RPBE run on Σ5 (210)[001] symmetrical tilt grain boundary of CsCl-type RuAl with interstitial boron, number of solute atoms per unit GB area = 0.84 nm⁻² (remark: not checked against measurements) finished: most-stable-site segregation energy, bulk RuAl same-site reference, negative when bound = -1.15 eV